FeV<sub>2</sub>Te<sub>4</sub> (C2/m) | r²SCAN | DOS at E<sub>F</sub> with SOC 0.30 per eV per atom